{"formula": "pristine monoclinic HfO₂(1̄11)", "case": "C atom (in C3H9Si; bonded to 3 H and Si; one of 3 alike) of reacted SiMe3F (split into C3H9Si (on O) and F (on Hf)), surface coverage 0.76 nm⁻²", "xc": "r2SCAN ΔSCF on r2SCAN+rVV10 geometries", "remark": "its lab check passed, but had no case like this; other products may be lower", "core-level C 1s binding energy (from the vacuum level of the adsorbate-free surface, calibrated to one measured line) [eV]": 289.28}
{"formula": "clean anatase TiO₂(101) surface", "case": "C atom (bonded to 3 H and C) of intact adsorbed EtCOOH, surface coverage 0.86 nm⁻²", "xc": "r2SCAN ΔSCF on r2SCAN+rVV10 geometries", "core-level C 1s binding energy (from the vacuum level of the adsorbate-free surface, calibrated to one measured line) [eV]": 290.52}
{"formula": "Ir(111) (clean surface)", "case": "C atom (bonded to N and 3 C) of intact adsorbed Ta(NtBu)(NEt2)3, surface coverage 0.63 nm⁻²", "xc": "r2SCAN ΔSCF on r2SCAN+rVV10 geometries", "remark": "its lab check passed, but had no case like this", "core-level C 1s binding energy (from the Fermi level, calibrated to one measured line) [eV]": 285.78}
{"formula": "Ru(0001), with a full layer of H in fcc hollows", "case": "C atom (in a molecule with no bond to the surface; bonded to 3 H and C) of intact adsorbed HexSH, coverage 0.99 per nm²", "xc": "RPBE ΔSCF on r2SCAN+rVV10 geometries", "remark": "its lab check passed, but had no case like this; the hole is probably overscreened in this small cell", "core-level C 1s binding energy (from the Fermi level, calibrated to one measured line) [eV]": 284.26}
{"formula": "trimethylsilylated α-cristobalite SiO₂(101) (2.4 OSiMe3/nm², 2.4 OH/nm²)", "case": "C atom (in a molecule with no bond to the surface; bonded to H, C and N; one of 2 alike) of intact adsorbed 1,3-dimethylimidazol-2-ylidene, surface coverage 0.61 nm⁻²", "xc": "PBEsol ΔSCF on r2SCAN+rVV10 geometries", "remark": "its lab check passed, but had no case like this; one of several forms of this termination", "core-level C 1s binding energy (from the vacuum level of the adsorbate-free surface, calibrated to one measured line) [eV]": 291.00}
{"formula": "bare C54-TiSi2(001)", "case": "C atom (in C3H8N; bonded to 3 H and C) of reacted Ti(NEtMe)4 (split into C9H24N3Ti (on Si and Ti) and C3H8N (on Ti)), coverage 0.64 per nm²", "xc": "PBEsol ΔSCF on r2SCAN+rVV10 geometries", "remark": "its lab check passed, but had no case like this; the thin slab distorts; the surface is metastable, as it has a lower form; other products may be lower", "core-level C 1s binding energy (from the Fermi level, calibrated to one measured line) [eV]": 284.88}
{"formula": "Ti(0001) (clean surface)", "case": "C atom (in C6H5CoO; bonded to H, 2 C and Co, and to Ti of the surface) of the adsorbed product of the step CoCp(CO)2 → Co(C5H5)(CO)* + CO*, surface coverage 0.84 nm⁻²", "xc": "r2SCAN ΔSCF on r2SCAN+rVV10 geometries", "remark": "its lab check passed, but had no case like this; the product may have lower forms", "core-level C 1s binding energy (from the Fermi level, calibrated to one measured line) [eV]": 284.85}
{"formula": "clean (101̄0)-oriented AlN surface", "case": "C atom (in C2H6N; bonded to 3 H and N; C-N 1.46 Å) of reacted Sn(NMe2)4 (split into C4H12N2Sn (on Al and N), C2H6N (on Al and N) and C2H6N (on Al)), surface coverage 0.59 nm⁻²", "xc": "r2SCAN ΔSCF on r2SCAN+rVV10 geometries", "remark": "its lab check passed, but had no case like this; other products may be lower", "core-level C 1s binding energy (from the vacuum level of the adsorbate-free surface, calibrated to one measured line) [eV]": 290.09}
{"formula": "Cu(110) (clean surface)", "case": "C atom (in C2H5; bonded to 2 H and C, and to 2 Cu of the surface) of the adsorbed product of the step ZnEt2 → ZnEt* + Et*, surface coverage 0.93 nm⁻²", "xc": "PBEsol ΔSCF on r2SCAN+rVV10 geometries", "remark": "its lab check passed, but had no case like this; the product may have lower forms", "core-level C 1s binding energy (from the Fermi level, calibrated to one measured line) [eV]": 283.59}
{"formula": "W(110) (clean surface)", "case": "C atom (bonded to H and 2 C, and to 3 W of the surface) of intact adsorbed (benzene)(1,3-cyclohexadiene)ruthenium, surface coverage 0.88 nm⁻²", "xc": "r2SCAN ΔSCF on r2SCAN+rVV10 geometries", "remark": "its lab check passed, but had no case like this; partly dissociated, with a bond stretched by over 18%", "core-level C 1s binding energy (from the Fermi level, calibrated to one measured line) [eV]": 284.75}
{"formula": "bare a-Al₂O₃", "case": "C atom (in C2H5O; bonded to 2 H, O and C) of reacted EtOH (split into C2H5O (on Al) and H (on O)), surface coverage 0.90 nm⁻²", "xc": "r2SCAN ΔSCF on r2SCAN+rVV10 geometries", "remark": "one small patch, and a learned potential made the glass; other products may be lower", "core-level C 1s binding energy (from the vacuum level of the adsorbate-free surface, calibrated to one measured line) [eV]": 291.78}
{"formula": "bare monoclinic ZrO2(-111)", "case": "C atom (bonded to 3 H and Si; one of 3 alike) of intact adsorbed SiMe3(OMe), coverage 0.75 per nm²", "xc": "r2SCAN ΔSCF on r2SCAN+rVV10 geometries", "remark": "its lab check passed, but had no case like this; at best metastable, as a reacted form is lower", "core-level C 1s binding energy (from the vacuum level of the adsorbate-free surface, calibrated to one measured line) [eV]": 290.07}
{"formula": "Pt(111) (clean surface)", "case": "C atom (bonded to O and 2 C) of intact adsorbed acetylacetone (enol), surface coverage 0.94 nm⁻²", "xc": "RPBE ΔSCF on r2SCAN+rVV10 geometries", "remark": "its lab check passed, but had no case like this", "core-level C 1s binding energy (from the Fermi level, calibrated to one measured line) [eV]": 285.64}
{"formula": "bare zinc-blende ZnS(110)", "case": "C atom (bonded to 3 H and O) of intact adsorbed MeOH, surface coverage 0.82 nm⁻²", "xc": "PBEsol ΔSCF on r2SCAN+rVV10 geometries", "remark": "its lab check passed, but had no case like this", "core-level C 1s binding energy (from the vacuum level of the adsorbate-free surface, calibrated to one measured line) [eV]": 291.95}
{"formula": "bare Mo(110)", "case": "C atom (in C10H24N3W; bonded to 3 H and C; one of 6 alike) of reacted W(NtBu)2(NMe2)2 (split into C10H24N3W (on Mo) and C2H6N (on Mo)), coverage 0.65 per nm²", "xc": "RPBE ΔSCF on r2SCAN+rVV10 geometries", "remark": "its lab check passed, but had no case like this; other products may be lower; the hole is probably overscreened in this small cell; a charge-transfer final state, so the main line may lie higher", "core-level C 1s binding energy (from the Fermi level, calibrated to one measured line) [eV]": 285.41}
{"formula": "clean (100)-oriented TiN surface", "case": "C atom (bonded to 3 H and N; one of 4 alike) of intact adsorbed Hf(NEtMe)4, surface coverage 0.56 nm⁻²", "xc": "r2SCAN ΔSCF on r2SCAN+rVV10 geometries", "remark": "its lab check passed, but had no case like this; the hole is probably overscreened in this small cell", "core-level C 1s binding energy (from the Fermi level, calibrated to one measured line) [eV]": 286.56}